First-principles data

- TaNbAuC (R3m): r²SCAN zz component of the Au electric-field-gradient tensor in its principal axis system -38.6 ×10²¹ V/m², Au-site field-gradient asymmetry parameter 0.00, absolute value of eQV_zz/h at the gold nucleus 510 MHz, highest-frequency Au NQR line 255 MHz
- Y₂PdPt (No. 123): r²SCAN zz component of the Pd electric-field-gradient tensor in its principal axis system -0.15 ×10²¹ V/m², absolute value of eQV_zz/h at the palladium nucleus 2.41 MHz, highest-frequency Pd NQR line 0.722 MHz
- Ca4AuBi (P21/m): r²SCAN zz component of the Au electric-field-gradient tensor in its principal axis system -23.2 ×10²¹ V/m², Au-site field-gradient asymmetry parameter 0.38, absolute value of eQV_zz/h at the gold nucleus 307 MHz, highest-frequency Au NQR line 157 MHz
- MgAuGa₃ (No. 11): r²SCAN zz component of the Au electric-field-gradient tensor in its principal axis system -12.7 ×10²¹ V/m², Au-site field-gradient asymmetry parameter 0.22
- Sr2PtAgZn6 (C2/m): r²SCAN zz component of the Pt electric-field-gradient tensor in its principal axis system -14.1 ×10²¹ V/m², Pt-site field-gradient asymmetry parameter 0.07
- TaIrAl2 (P4/mmm): r²SCAN zz component of the Ir electric-field-gradient tensor in its principal axis system 13.6 ×10²¹ V/m², Ir-site field-gradient asymmetry parameter 0.00
- Y2Ni3IrP4 (P-4m2): r²SCAN zz component of the Ir electric-field-gradient tensor in its principal axis system -15.4 ×10²¹ V/m², Ir-site field-gradient asymmetry parameter 0.00, absolute value of eQV_zz/h at the iridium nucleus 303 MHz, highest-frequency Ir NQR line 151 MHz
- Y₂Ir₃AuGe₄ (No. 115): r²SCAN zz component of the Au electric-field-gradient tensor in its principal axis system 11.7 ×10²¹ V/m², Au-site field-gradient asymmetry parameter 0.00, absolute value of eQV_zz/h at the gold nucleus 155 MHz, highest-frequency Au NQR line 77.3 MHz
- Y₃Mg₃Pt₂Au (No. 189): r²SCAN zz component of the Pt electric-field-gradient tensor in its principal axis system 18.0 ×10²¹ V/m², Pt-site field-gradient asymmetry parameter 0.00, zz component of the Au electric-field-gradient tensor in its principal axis system 8.29 ×10²¹ V/m², Au-site field-gradient asymmetry parameter 0.00, absolute value of eQV_zz/h at the gold nucleus 110 MHz, highest-frequency Au NQR line 54.8 MHz
- Zr₂IrAs (No. 11): r²SCAN zz component of the Ir electric-field-gradient tensor in its principal axis system -16.2 ×10²¹ V/m², Ir-site field-gradient asymmetry parameter 0.70, absolute value of eQV_zz/h at the iridium nucleus 319 MHz, highest-frequency Ir NQR line 172 MHz
- Rb₂Hg₂SnI₄ (No. 139): r²SCAN+rVV10 zz component of the Hg electric-field-gradient tensor in its principal axis system -16.7 ×10²¹ V/m², Hg-site field-gradient asymmetry parameter 0.00
- TaAuAl2 (P4/mmm): r²SCAN zz component of the Ta electric-field-gradient tensor in its principal axis system -1.96 ×10²¹ V/m², Ta-site field-gradient asymmetry parameter 0.00, absolute value of eQV_zz/h at the tantalum nucleus 150 MHz, highest-frequency Ta NQR line 32.1 MHz, zz component of the Au electric-field-gradient tensor in its principal axis system 29.2 ×10²¹ V/m², Au-site field-gradient asymmetry parameter 0.00